{"formula": "bond-breaking step MoO2Br2* → MoOBr2* + O* on oxygen-precovered molybdenum (321), 10.8 O nm⁻²", "case": "1.11 nm² cell", "xc": "optB88-vdW//rev-vdW-DF2", "remark": "the same calculation in rev-vdW-DF2 missed its lab check on clean surfaces' barriers; the layer rearranges into a higher form than its reference, and a lower one may exist; the barrier may be too high, as the path starts above the reactants' lowest state; the saddle has no imaginary mode on a rigid slab; the surface itself rearranges", "activation energy from the adsorbed reactant [eV]": 1.15}
{"formula": "reaction Ru(CH2CHCH2)2(cod)* → Ru(cyclo[CCH2CH2CHCHCH2CH2CH])(CH2CHCH2)2* + H* on Ru(0001) precovered with 7.5 NH per nm²", "case": "1.59 nm² cell, cod: 1,5-cyclooctadiene", "xc": "optB88-vdW//rev-vdW-DF2", "remark": "the same calculation in rev-vdW-DF2 missed its lab check on clean surfaces' barriers; the layer has a lower arrangement that the search missed", "activation energy from the adsorbed reactant [eV]": 1.47, "apparent activation energy relative to the gas-phase reactant [eV]": 0.41}
{"formula": "the reaction CH2OH* → CH2* + OH* on Rh(100)", "xc": "optB88-vdW//rev-vdW-DF2", "remark": "the same calculation in rev-vdW-DF2 missed its lab check", "activation energy from the adsorbed reactant [eV]": 0.64}
{"formula": "surface dissociation step RuH2(PF3)* + * → RuH(PF3)* + H* on Al/Ru-terminated RuAl(110)", "xc": "optB88-vdW//rev-vdW-DF2", "remark": "the same calculation in rev-vdW-DF2 missed its lab check; a ligand is bound by another atom than usual", "activation energy from the adsorbed reactant [eV]": 0.12}
{"formula": "reaction cyclo[CCHCHCHCH]* → cyclo[CCCHCHCH]* + H* on Al/Cu-terminated θ-CuAl2(101)", "xc": "rev-vdW-DF2", "remark": "this method missed its lab check", "activation energy from the adsorbed reactant [eV]": 1.39}
{"formula": "fragmentation of surface-bound SiICH3 into surface-bound CH3 and SiI on the Si-terminated (021) plane of C49-type TiSi2 (a shortest, b longest)", "xc": "r2SCAN+rVV10//rev-vdW-DF2", "remark": "the same calculation in rev-vdW-DF2 missed its lab check", "activation energy from the adsorbed reactant [eV]": 1.31}
{"formula": "acetylacetonate release IrO(acac)* → IrO* + acac* on iridium (100)", "case": "acac: acetylacetonate", "xc": "optB88-vdW//rev-vdW-DF2", "remark": "the same calculation in rev-vdW-DF2 missed its lab check; the barrier may be too low, as DFT didn't follow the whole path", "activation energy from the adsorbed reactant [eV]": 0.95}
{"formula": "surface reaction C2H6(ads) → C2H5(ads) + H(ads) on ScSi(010) with mixed Sc/Si termination (c < a < b)", "xc": "r2SCAN+rVV10//rev-vdW-DF2", "remark": "the same calculation in rev-vdW-DF2 missed its lab check", "activation energy from the adsorbed reactant [eV]": 1.17, "apparent activation energy relative to the gas-phase reactant [eV]": 0.78}
{"formula": "the reaction SiN(CH3)2* → N(CH3)2* + Si* on Ni/Si-terminated NiSi(010) (axes b < a < c)", "xc": "optB88-vdW//rev-vdW-DF2", "remark": "the same calculation in rev-vdW-DF2 missed its lab check", "activation energy from the adsorbed reactant [eV]": 0.25}
{"formula": "surface reaction SiBrCl2(a) → SiBrCl(a) + Cl(a) on the Si termination of HfSi(210) (unit cell axes b < c < a)", "xc": "optB88-vdW//rev-vdW-DF2", "remark": "the same calculation in rev-vdW-DF2 missed its lab check", "activation energy from the adsorbed reactant [eV]": 0.08}
{"formula": "surface reaction Al(N(CH3)2)2Cl(ads) → Al(N(CH3)2)Cl(ads) + N(CH3)2(ads) on NiAl(100) with Al termination", "xc": "RPBE//rev-vdW-DF2", "activation energy from the adsorbed reactant [eV]": 0.75, "apparent activation energy relative to the gas-phase reactant [eV]": -1.22}
{"formula": "surface dissociation step N(CH3)2* + * → CH3NCH2* + H* on Co/Si-terminated CoSi2(110)", "xc": "RPBE//rev-vdW-DF2", "activation energy from the adsorbed reactant [eV]": 1.19}
{"formula": "dissociation of adsorbed RhF6 into adsorbed RhF5 and F on Al/Rh-terminated RhAl(110) at a preadsorbed Rh coverage of 15.8 nm⁻²", "case": "1.01 nm² cell", "xc": "optB88-vdW//rev-vdW-DF2", "remark": "the same calculation in rev-vdW-DF2 missed its lab check on clean surfaces' barriers; the surface itself rearranges; the program warned about an electronic state", "activation energy from the adsorbed reactant [eV]": 0.29}
{"formula": "the reaction Al(Me-amd)(C2H5)* → Al(C2H5)* + Me-amd* on Al-terminated Ni2Al3(10-11)", "case": "Me-amd: N,N'-dimethylacetamidinate", "xc": "RPBE//rev-vdW-DF2", "remark": "DFT didn't follow the whole path", "activation energy from the adsorbed reactant [eV]": 0.84}
{"formula": "the reaction SiH4* → SiH3* + H* on Si-terminated Mo3Si(110) precovered with 17.7 F per nm²", "case": "1.35 nm² cell", "xc": "r2SCAN+rVV10//rev-vdW-DF2", "remark": "the same calculation in rev-vdW-DF2 missed its lab check on clean surfaces' barriers; the surface itself rearranges; it may split as it lands; the barrier may be too high, as the path starts above the reactants' lowest state; the layer rearranges into a higher form than its reference, and a lower one may exist", "activation energy from the adsorbed reactant [eV]": 2.35}